At the DFT-r2SCAN level, LaPt₄Si (Cmmm, orthorhombic) shows a calculated bandgap of 0.00 eV. According to SevenNet-l3i5 (machine-learned potential), In₃La₂S₅SeY (Cm, monoclinic) has an alloy formation enthalpy from the C2/m parent compounds La₂YIn₃S₆ and La₂YIn₃Se₆ of -3.721 meV per atom. According to PBEsol+DMFT, Cr₄GeSe₈ (F4̄3m, cubic) has a largest screened d-shell local moment in the paramagnetic phase of 3.180 μ_B and a largest instantaneous d-electron local moment of 3.410 μ_B. According to PET-MAD-S 1.6 (machine-learned potential), Pt₃Rh₂ (I4/mmm, tetragonal) has a second-order elastic constant C44 of 94.88 GPa, a ν (Hill average) of 0.342, a longitudinal sound velocity vl (polycrystalline) of 4.360 km s⁻¹, a transverse acoustic velocity vT in polycrystalline form of 2.135 km s⁻¹ and a Debye temperature ΘD from the average sound velocity of 291.3 K. At the DFT-r2SCAN level, AuCa₂Pd(010) (P2₁/m, monoclinic) (6.7 Å slab) shows an average nearest-neighbour interatomic distance of 2.886 Å, a slab thickness between the outermost nuclei of 4.354 Å and a min. internuclear distance of 2.762 Å. At the BLYP level, NiTi₂W (Cmmm, orthorhombic) shows a mean density of states in a window of roughly ±0.4 eV centred on EF of 0.954 states/eV per atom. According to HISS, hexagonal gadolinium sesquioxide(112̄0) (5.6 Å slab) has an IP of 4.84 eV. At the rMS-RPBEl level, CGe₂(110) (I4₁/amd, tetragonal) (7.4 Å slab) shows a mean density of states in a window of roughly ±0.2 eV centred on EF of 0.415 states/eV per atom. According to DFT-r2SCAN, titanium substituting for lutetium (TiLu) in Lu₃Al₅O₁₂ (lutetium aluminium garnet) (Ia3̄d, cubic) (site fraction 1/12) (remark: doubtful) has a calculated largest Eg near the Fermi energy of 2.631 eV. When undoped Lu3Al5O12 (garnet, Ia-3d) is measured, the band gap is 7.0 eV. At the DFT-r2SCAN level, Ge₃Te₄ (C2/m, monoclinic) shows a cell length a of 15.61 Å, a b of 3.997 Å, a unit cell dimension c of 7.105 Å, a theoretical density of 6.124 g cm⁻³, an average nearest-neighbour interatomic distance of 2.855 Å and a conventional-cell β of 117.0 °. According to DFT-PBEsol, ordered LaAu₂Ga₁.₅Al₀.₅ (C222, orthorhombic) has a mean density of states in a window of roughly ±0.4 eV centred on EF of 0.510 states/eV per atom. According to MACE-MPA-0+D3(BJ) (machine-learned potential), CaI₆Th (C2/m, monoclinic) has a lowest zone-center optical phonon frequency (negative if imaginary) of 26.95 cm^-1. According to SevenNet-0 (machine-learned potential), neutral interstitial copper (Cuᵢ) in Cu₂Ga₉Sc₃ (Immm, orthorhombic) (42-atom cell, chemical potentials of the pure elements) has a formation enthalpy of 0.32 eV. According to PET-OMat-S (machine-learned potential), the neutral silicon vacancy (VSi) (site 1 of 2) in C₅Mo₂Si₂Ti (R3m, rhombohedral) (40-atom cell, chemical potentials of the pure elements) has a formation enthalpy of 5.68 eV. According to DFT-r2SCAN, the neutral oxygen vacancy (VO) (4-fold site) in FeO₈RbS₂ (P3̄, trigonal) (36-atom supercell) (remark: not the ground state) has an avg. 1NN radial relaxation around the defect (+ outward, − inward) of -0.093 Å and a largest host-atom relaxation distance of 0.102 Å. According to DFT-HSE06, La₅NS₄(110) (I4/mmm, tetragonal) (11.5 Å slab) has a calculated bandgap of 0.00 eV. According to DFT-PBEsol, nickel substituting for cobalt (NiCo) (3-fold site) in Co₂O₄Rb₅ (P1̄, triclinic) (site fraction 1/8) (remark: doubtful) has a calculated largest Eg near the Fermi energy of 0.295 eV. At the PET-OMAD-S (machine-learned potential) level, ordered Cs₀.₅Rb₀.₅VN₂ (F4̄3m, cubic) shows an E_form of -0.91 eV atom⁻¹. At the TM level, BiCsMg (P4/nmm, tetragonal) shows a calculated Eg (direct) of 0.701 eV. At the PET-OMat-S (machine-learned potential) level, the (11-20) surface of Sc4InC2S (P-6m2) (8.4 Å film) shows a γ_surf of 1.40 J/m^2. According to OFR2, Hf₅Ru₆Sn (Immm, orthorhombic) has an E_form of -0.75 eV atom⁻¹. According to vdW-DF3-opt1, B substituting for Al (site 1 of 2) in In5Al2Sb7 (Cm) (1 in 6) (remark: doubtful: it includes the strain energy of another functional's geometry) has a ΔE_sub of 2.34 eV. According to DFT-r2SCAN, Cu₂ScSi (Cmcm, orthorhombic) has a mean density of states in a window of roughly ±0.4 eV centred on EF of 0.414 states/eV per atom. At the DFT-r2SCAN level, Cd₃O₇Zn₄ (Cm, monoclinic) shows a cell length a of 14.63 Å, a b of 3.345 Å and a unit cell dimension c of 8.282 Å.